tetragonal As3BiMg4Rb4 (I4mm, no. 107) | r2SCAN+D4 (remark: doubtful: it includes the strain energy of another functional's geometry) | energy of mixing from RbMgAs and RbMgBi in the P4/nmm structure 19.02 meV/atom